DFT results

We ran DFT-HSE06 on the neutral tellurium self-interstitial in Sc3Sb2Te (P63/mmc, No. 194) (48-atom cell) and found that its mean density of states in a window of roughly ±0.4 eV centred on EF is 0.318 states/eV per atom. When the Au2YbSi2(100) surface (I4/mmm, No. 139) (6.4 Å film) is calculated with DFT-PBEsol, the vacuum work function is 4.45 eV. When nickel replacing platinum (site 2 of 3) in Pt3CoTi4Si4 (Pm, No. 6) (1 in 6) is calculated with DFT-HSE06, the mean density of states in a window of roughly ±0.4 eV centred on EF is 0.343 states/eV per atom. When an isolated sheet of W2SeTe3 (Cm, No. 8) (4 layers) is calculated with DFT-HSE06 (remark: doubtful), the EA is 3.37 eV. When a neutral gallium-on-copper antisite in GaCuPd6 (P4/mmm, No. 123) (32-atom cell) is calculated with DFT-HSE06, the mean density of states in a window of roughly ±0.4 eV centred on EF is 0.636 states/eV per atom. We ran DFT-r2SCAN on RhAg2Zn5 (I4/mmm) and found that its unit cell dimension a is 3.933 Å, its lattice parameter c is 15.01 Å, its ρ_calc is 9.237 g/cm³, its ⟨dNN⟩ is 2.664 Å and its shortest nearest-neighbor distance is 2.644 Å. When bismuth replacing selenium (site 1 of 2) in Ga2SeS (Pmn21, No. 31) (1 in 8) is calculated with MACE-MPA-0+D3(BJ) (machine-learned potential), the ΔE_sub is 1.95 eV. When the ruthenium(10-11) surface (4.1 Å film) is calculated with DFT-r2SCAN, the vacuum work function is 4.98 eV. Measurements on Ru (hexagonal close packed, P63/mmc) find a work function of 4.71 eV.